r2SCAN predicts that an O atom (bonded to 3 In and 1 Ga; 2.86 Å from the defect) at an O vacancy holding one H (charge +1; as H on metal; the missing O was bonded to 3 In and 1 Ga; nearest metals In at 2.1 Å, In at 2.3 Å, In at 2.3 Å, Ga at 2.4 Å and Ga at 3.7 Å) in amorphous In-Ga-Zn oxide (In:Ga:Zn = 3:2:1) (remark: such values missed their lab check; a learned potential made the glass) has a ¹⁷O quadrupolar coupling constant C_Q of -1.65 MHz and a quadrupolar asymmetry parameter ηQ of 0.68.